Task: estimate the rev-vdW-DF2 result for the reaction chd* → cyclo[CH2CHCHCHCHCH]* + H* on Ir(111) precovered with 1.9 (EtCp) per nm² (1.61 nm² cell, chd: 1,3-cyclohexadiene) (remark: this method missed its lab check on clean surfaces' barriers; the clean surface's cell may differ in width).
Answer: ΔE<sub>TS</sub> relative to the clean surface (gas-phase reference for both) 0.46 eV

Task: estimate the optB88-vdW//rev-vdW-DF2 result for the reaction MoO2(acac)2* → MoO(acac)2* + O* on Mo(110) precovered with 14.3 Zn per nm² (1.75 nm² cell, acac: acetylacetonate) (remark: the same calculation in rev-vdW-DF2 missed its lab check on clean surfaces' barriers; it binds differently on the clean surface).
Answer: ΔE<sub>TS</sub> relative to the clean surface (gas-phase reference for both) 5.10 eV

Task: estimate the r²SCAN+rVV10//rev-vdW-DF2 result for the reaction Ru(CH2CHCHCH2)(PhEt)* + O* → Ru(CH2CHCHCH)(PhEt)* + OH* on Ru(0001) precovered with 5.0 O per nm² (1.59 nm² cell, PhEt: ethylbenzene) (remark: the same calculation in rev-vdW-DF2 missed its lab check on clean surfaces' barriers; the clean surface's cell may differ in width).
Answer: ΔE<sub>TS</sub> relative to the clean surface (gas-phase reference for both) 1.36 eV

Task: estimate the RPBE//rev-vdW-DF2 result for the WOF<sub>4</sub>* + Si* → WOF<sub>3</sub>* + SiF* step on Si-terminated tetragonal WSi<sub>2</sub>(112) bearing a Si precoverage of 14.5 atoms per nm² (simulation cell of 1.24 nm² in the surface plane) (remark: the surface itself rearranges; the layer rearranges into a higher form than its reference, and a lower one may exist; the search may have missed a lower arrangement of the layer; the clean surface was searched harder than the layer; it binds differently on the clean surface).
Answer: ΔE<sub>TS</sub> relative to the clean surface (gas-phase reference for both) 0.37 eV

Task: estimate the r²SCAN+rVV10//rev-vdW-DF2 result for the surface reaction N<sub>2</sub>O(ads) → NO(ads) + N(ads) on Rh(111) precovered with 1.9 ethylcyclopentadienyl groups per nm² (simulation cell of 1.57 nm² in the surface plane) (remark: the same calculation in rev-vdW-DF2 missed its lab check on clean surfaces' barriers; the slab's lower magnetic state isn't used; the clean surface's cell may differ in width).
Answer: ΔE<sub>TS</sub> relative to the clean surface (gas-phase reference for both) 0.18 eV

Q: What does optB88-vdW//rev-vdW-DF2 give for the reaction Ni(iPr-dad)2* → Ni(iPr-dad)* + iPr-dad* on Ni/Si-terminated NiSi(111) precovered with 2.6 Si per nm² (1.54 nm² cell, iPr-dad: 1,4-diisopropyl-1,4-diazabutadiene) (remark: the same calculation in rev-vdW-DF2 missed its lab check on clean surfaces' barriers; the saddle has no imaginary mode on a rigid slab; the surface itself rearranges; the clean surface's value is doubtful; DFT didn't follow the whole path; it binds differently on the clean surface)?
A: The ΔE<sub>TS</sub> relative to the clean surface (gas-phase reference for both) is 0.18 eV.

Q: What does RPBE//rev-vdW-DF2 give for the Si<sub>2</sub>Cl<sub>6</sub>* → SiCl<sub>2</sub>SiCl<sub>3</sub>* + Cl* step on Si-terminated CoSi<sub>2</sub>(111) at a 1,4-diisopropyl-1,4-diazabutadiene (iPr-dad) precoverage of 0.7 nm⁻² (1.49 nm² cell, iPr-dad: 1,4-diisopropyl-1,4-diazabutadiene) (remark: the clean surface's cell may differ in width)?
A: The ΔE<sub>TS</sub> relative to the clean surface (gas-phase reference for both) is 0.20 eV.

Task: estimate the optB88-vdW//rev-vdW-DF2 result for the reaction Si2Cl6* → SiCl2SiCl3* + Cl* on Si-terminated tetragonal MoSi2(112) precovered with 12.1 F per nm² (1.24 nm² cell) (remark: the same calculation in rev-vdW-DF2 missed its lab check on clean surfaces' barriers; the surface itself rearranges; the layer rearranges into a higher form than its reference, and a lower one may exist; may include a further rebuilding of the surface; the clean surface's value is doubtful; it binds differently on the clean surface).
Answer: ΔE<sub>TS</sub> relative to the clean surface (gas-phase reference for both) 4.18 eV